First-principles data

We ran HSE06 on BaC2O5 (Pna21) and found that its clamped-ion dielectric permittivity ε(∞) is 2.38, its lowest optical phonon frequency at Γ is 42 cm⁻¹ and its highest zone-centre vibrational frequency including the LO shift is 1855 cm⁻¹.
We ran r2SCAN on Co2LuSi2 (No. 57) and found that its site magnetic moment (max.) is 0.77 μB, its magnetisation μ_0M is 0.04 T, its spin polarization ratio at the Fermi energy (absolute value) is 17 % and its energy gain of the FM state over the most stable alternative spin configuration is -4 meV per magnetic atom.
We ran r2SCAN on AuO (C2/c) and found that its volume is 16.0 Å^3/atom.
We ran r2SCAN on Sn4In (No. 191) and found that its K_0 is 51 GPa.
When tungsten disilicide (No. 21) is calculated with r2SCAN, the K_0 is 235 GPa. In experiments on WSi2 (I4/mmm), the bulk modulus is 222 GPa.
When RhCoMnSi (No. 129) is calculated with phonons alone in PBEsol, with the spins held in order, at 300 K, the ρ_ph(300 K) is 16.62 μΩ-cm and the electron mean free path due to electron-phonon scattering at 300 K is 11.7 nm.
When SrCa2Zn4ON4 (R3m) is calculated with r2SCAN, the volume is 13.0 Å^3/atom.
We ran r2SCAN+rVV10 on K3InSb2 (Ibam) and found that its calculated band-gap energy is 1.15 eV.
We ran PBEsol on NbRu3RhGa3 (R-3m) and found that its density is 10.59 g/cm³, its energy relative to the most stable decomposition products is 51 meV per atom and its density of states at the Fermi level is 0.38 per eV per atom.
We ran r2SCAN+U on AlMoO3 (P-6m2) and found that its magnetic moment per atom is 0.00 μB per atom.
When Ir2Te5 (No. 2) is calculated with r2SCAN, the density is 9.79 g/cm³, the energy relative to the most stable decomposition products is 48 meV per atom, the cohesive energy is 3.93 eV/atom and the density of states at the Fermi level is 0.44 per eV per atom.
When CdNaSb (No. 186) (temperature: 300) is calculated with Boltzmann equation in PET-MAD, on a structure that the potential relaxed and DFT didn't, the isotropic average of the lattice thermal conductivity κ_l at 300 K from MLP-based BTE calculations is 1.67 W/(m·K), the κ_ph at 300 K along the most thermally conductive direction, from the BTE using a machine learning potential (MLP) is 1.78 W/(m·K), the lattice thermal conductivity along the least conductive direction at 300 K (BTE, machine-learned potential) is 1.61 W/(m·K), the max/min LTC anisotropy at 300 K (MLIP-BTE) is 1.11, the isotopically pure mean κ_L at 300 K (MLIP, BTE) is 1.67 W/(m·K) and the avg. phonon linewidth/frequency (300 K, BTE, ML potential) is 3.35 %.
When Ga4Se3 (No. 58) is calculated with HSE06, the calculated band-gap energy is 0.81 eV.
We ran r2SCAN+rVV10 on AlAuO2 (No. 33) and found that its calculated band-gap energy is 2.07 eV.
We ran HSE06 on Be2SrSi2O7 (No. 31) and found that its calculated band-gap energy is 7.36 eV.
We ran r2SCAN on GdTa7O19 (P-6c2) (remark: the magnetic order is undecided) and found that its site magnetic moment (max.) is 6.90 μB, its magnetisation μ_0M is 0.24 T and its energy gain of the FM state over the most stable alternative spin configuration is 0.0 meV per magnetic atom.